{"compound": "fluorinated α-Al2O3(0001), with 15.3 F per nm²", "system": "reaction Al* + 3 F* + 3 H2O(g) → Al vacancy + Al(OH)3(g) + 3 HF(g) at a top Al atom (originally bonded to 3 O and 3 F), 1.37 nm² cell", "method": "r2SCAN+rVV10", "remark": "this method missed its lab check on which materials etch", "overall energy of reaction per atom etched [eV]": 6.31}
{"compound": "amorphous ZrF4", "system": "reaction Zr* + 4 F* + Sn(acac)2(g) → Zr vacancy + ZrF3(acac)(g) + SnF(acac)(g) at a top Zr atom (originally bonded to 6 F), surface unit cell of 1.39 nm²", "method": "rev-vdW-DF2//r2SCAN+rVV10", "remark": "r2SCAN+rVV10 missed its lab check on which materials etch; one site of one small amorphous model", "overall energy of reaction per atom etched [eV]": 2.01}
{"compound": "clean MgO(100)", "system": "reaction Mg* + 2 HCl(g) + 2 CO(g) → Mg vacancy holding 2 H + MgCl2(CO)2(g) at a top Mg atom (originally bonded to 5 O), surface unit cell of 1.41 nm²", "method": "RPBE//r2SCAN+rVV10", "remark": "not checked against measurements", "overall energy of reaction per atom etched [eV]": 0.22}
{"compound": "β-ZrF4(100) with one added ZrF4 unit", "system": "reaction Zr* + 4 F* + 2 Al(CH3)3(g) → ZrF2(CH3)2(g) + 2 AlF(CH3)2(g) at the added Zr atom (originally bonded to 6 F), 1.54 nm² cell", "method": "r2SCAN+rVV10", "remark": "this method missed its lab check on which materials etch", "overall energy of reaction per atom etched [eV]": 2.57}
{"compound": "LaF3(0001)", "system": "reaction La* + 3 F* + 3 HCl(g) → La vacancy + LaCl3(g) + 3 HF(g) at a top La atom (originally bonded to 9 F), 1.33 nm² cell", "method": "ωB97M-V//r2SCAN+rVV10", "remark": "r2SCAN+rVV10 missed its lab check on which materials etch", "overall energy of reaction per atom etched [eV]": 6.64}
{"compound": "fluorinated β-Ga2O3(010), θ(F) = 11.6 nm⁻²", "system": "reaction Ga* + 3 F* + 2 Htfac(g) → Ga vacancy + GaF(tfac)2(g) + 2 HF(g) (tfac = trifluoroacetylacetonate) at a top Ga atom (originally bonded to 3 F and 2 O), surface unit cell of 1.37 nm²", "method": "RPBE//r2SCAN+rVV10", "remark": "r2SCAN+rVV10 missed its lab check on which materials etch; the surface is metastable, as it has a lower form", "overall energy of reaction per atom etched [eV]": 1.84}
{"compound": "periodic bulk crystal of NiCl2", "space_group": "R-3m", "system": "etch reaction NiCl2(s) + 2 N2H4(g) → NiCl2(N2H4)2(g)", "method": "RPBE//r2SCAN+rVV10", "remark": "only r2SCAN+rVV10 has a lab check's verdict; another spin state is close in energy", "overall energy of reaction per atom etched [eV]": -1.18}
{"compound": "LiF(100) surface", "system": "reaction Li* + F* + HBr(g) → Li vacancy + LiBr(g) + HF(g) at a top Li atom (originally bonded to 5 F), surface unit cell of 1.18 nm²", "method": "r2SCAN+rVV10", "remark": "this method missed its lab check on which materials etch", "overall energy of reaction per atom etched [eV]": 3.66}
{"compound": "NiF2(110) surface", "system": "reaction Ni* + 2 F* + Hhfac(g) → Ni vacancy + NiF(hfac)(g) + HF(g) at a top Ni atom (originally bonded to 5 F), surface unit cell of 1.20 nm²", "method": "rev-vdW-DF2//r2SCAN+rVV10", "remark": "r2SCAN+rVV10 missed its lab check on which materials etch", "overall energy of reaction per atom etched [eV]": 3.45}
{"compound": "YF3(010)", "system": "reaction Y* + 3 F* + 3 H2(g) → Y vacancy + YH3(g) + 3 HF(g) at a top Y atom (originally bonded to 8 F), 1.66 nm² cell", "method": "rev-vdW-DF2//r2SCAN+rVV10", "remark": "r2SCAN+rVV10 missed its lab check on which materials etch", "overall energy of reaction per atom etched [eV]": 13.00}
{"compound": "HfF4(100) surface", "system": "reaction Hf* + 4 F* + Hacac(g) → Hf vacancy + HfF3(acac)(g) + HF(g) at a top Hf atom (originally bonded to 6 F), surface unit cell of 1.52 nm²", "method": "RPBE//r2SCAN+rVV10", "remark": "r2SCAN+rVV10 missed its lab check on which materials etch", "overall energy of reaction per atom etched [eV]": 0.85}
{"compound": "clean bixbyite In2O3(111)", "system": "reaction In* + 3 CF3COOH(g) → In vacancy holding 3 H + In(CF3COO)3(g) at a top In atom (originally bonded to 5 O), surface unit cell of 1.78 nm²", "method": "ωB97M-V//r2SCAN+rVV10", "remark": "r2SCAN+rVV10 missed its lab check on which materials etch", "overall energy of reaction per atom etched [eV]": -0.69}
{"compound": "five-coordinate site of α-AlF3(01-12)", "system": "reaction Al* + 3 F* + SiH4(g) → Al vacancy + AlHF2(g) + SiH3F(g) at a top Al atom (originally bonded to 5 F), surface unit cell of 1.92 nm²", "method": "ωB97M-V//r2SCAN+rVV10", "remark": "r2SCAN+rVV10 missed its lab check on which materials etch", "overall energy of reaction per atom etched [eV]": 5.87}
{"compound": "amorphous HfO2 with 6.7 F per nm²", "system": "reaction Hf* + 4 F* + 2 HCl(g) → Hf vacancy + HfF2Cl2(g) + 2 HF(g) at a top Hf atom (originally bonded to 5 F and 1 O), 1.19 nm² cell", "method": "HSE06-D3(BJ)//r2SCAN+rVV10", "remark": "r2SCAN+rVV10 missed its lab check on which materials etch; one patch of a glass that a learned potential made; the surface is metastable, as it has a lower form", "overall energy of reaction per atom etched [eV]": 4.23}
{"compound": "5-coordinated surface site of ScF3 (100)", "system": "reaction Sc* + 3 F* + 3 SiCl4(g) → Sc vacancy + ScCl3(g) + 3 SiFCl3(g) at a top Sc atom (originally bonded to 5 F), surface unit cell of 1.62 nm²", "method": "ωB97M-V//r2SCAN+rVV10", "remark": "r2SCAN+rVV10 missed its lab check on which materials etch; the vacancy's form may be peculiar to r2SCAN+rVV10", "overall energy of reaction per atom etched [eV]": 4.30}
{"compound": "bulk InF3", "space_group": "R-3c", "system": "etch reaction InF3(s) + 2 H(Me2amd)(g) → InF(Me2amd)2(g) + 2 HF(g) (Me2amd = N,N'-dimethylacetamidinate)", "method": "ωB97M-V//r2SCAN+rVV10", "remark": "only r2SCAN+rVV10 has a lab check's verdict", "overall energy of reaction per atom etched [eV]": 2.68}